Computed values

compound & space group & method & remark & result \\
\hline
YIrGa$_{6}$ & P4/mmm, #123 & DFT (r2SCAN) & - & spectral width of the indefinite-permittivity range 0.00 eV; mean imaginary part of the interband dielectric function from 800 to 2500 nm 38 \\
TaFeGe & P$\bar{6}$2m, #189 & DFT (r2SCAN) & - & bulk modulus B$_{0}$ 190 GPa \\
ZrTiB$_{4}$ & Immm, #71 & DFT (r2SCAN) & - & small-sphere absorption in water over the 400–700 nm range 15 μm²/μm³; small-sphere absorption in water over the 700–1350 nm range 4.5 μm²/μm³ \\
MnTiO$_{4}$ & P2/c, #13 & hybrid DFT (HSE06) & - & size of the largest magnetic moment inside any manganese atomic sphere 2.61 μ_B \\
C$_{13}$H$_{13}$OP & Pc, #7 & r²SCAN+rVV10 & - & mean atomic volume 9.4 Å3/atom \\
USr$_2$Rb$_3$S$_6$ & C2/m & r²SCAN+rVV10 & - & mean Rb Bader volume 28.4 Å³; mean Sr Bader volume 19.1 Å³; mean U Bader volume 18.6 Å³; mean S Bader volume 35.0 Å³ \\
Co$_{2}$PuI$_{8}$ & P$\bar{1}$, #2 & r²SCAN+U+rVV10 & - & spontaneous magnetization 0.27 T; spin polarisation P(E$_{F}$) 100 % \\
SrZrSb$_{2}$ & R$\bar{3}$m, #166 & r²SCAN+rVV10 & - & zirconium 4d occupation number per atom 2.8; Zr 4d-band center vs. E$_{F}$ (occupied states) -2.40 eV; antimony 5s occupation number per atom 1.7; Sb 5s-band center vs. E$_{F}$ (occupied states) -9.12 eV; antimony 5p occupation number per atom 4.2; Sb 5p-band center vs. E$_{F}$ (occupied states) -2.28 eV \\
SrY$_{2}$Se$_{4}$ & Pnma, #62 & r²SCAN+rVV10 shifted to the HSE06 gap & - & calculated absorption onset relative to the band gap 0.72 eV; direct absorption edge (α = 10 μm⁻¹) 3.55 eV; linear absorption coefficient (direct transitions, 589 nm) 0.00 per μm; maximum theoretical PV efficiency for a 0.5-micrometer-thick absorber (direct absorption only) 5.7 % \\
CaRhPdP2 & I-4m2 & DFT (r2SCAN) & - & small-sphere absorption in water over the 400–700 nm range 18 μm²/μm³; small-sphere absorption in water over the 700–1350 nm range 5.4 μm²/μm³ \\
Ni$_{2}$AuGa$_{2}$ & P4/mbm, #127 & DFT (r2SCAN) & - & small-sphere absorption in water over the 400–700 nm range 15 μm²/μm³; small-sphere absorption in water over the 700–1350 nm range 6.5 μm²/μm³ \\
NaPmTe2 & R-3m & hybrid DFT (HSE06) & 4f levels left out & calculated E$_{gap}$ 1.71 eV \\
C14H16N2O2 & C2/c & r²SCAN+rVV10 & - & carbon 2p occupation number per atom 2.7; VBM-referenced center of mass of the occupied C 2p partial DOS -5.33 eV; hydrogen 1s occupation number per atom 0.6; VBM-referenced center of mass of the occupied H 1s partial DOS -6.37 eV; oxygen 2p occupation number per atom 4.2; VBM-referenced center of mass of the occupied O 2p partial DOS -5.32 eV \\
Ba$_{2}$Al$_{4}$Ge$_{3}$Si & P$\bar{4}$m2, #115 & DFT (r2SCAN) & - & N_5d(E$_{F}$) of Ba in states/(eV·Ba atom) 0.35; N_3p(E$_{F}$) of Al in states/(eV·Al atom) 0.28; N_4s(E$_{F}$) of Ge in states/(eV·Ge atom) 0.053; N_4p(E$_{F}$) of Ge in states/(eV·Ge atom) 0.17; N_3p(E$_{F}$) of Si in states/(eV·Si atom) 0.34 \\
Ca$_{4}$PdAu$_{3}$ & I4/mmm, #139 & DFT (r2SCAN) & - & small-sphere absorption in water over the 400–700 nm range 38 μm²/μm³; small-sphere absorption in water over the 700–1350 nm range 7.0 μm²/μm³ \\
EuSc3(BO3)4 & C2/c & DFT (r2SCAN) & elastically unstable & elastic stiffness C44 -14.3 GPa; elastic stiffness C55 69.7 GPa; elastic stiffness C66 63.3 GPa; elastic stiffness C15 9.6 GPa; elastic stiffness C25 12.4 GPa; elastic stiffness C35 37.0 GPa \\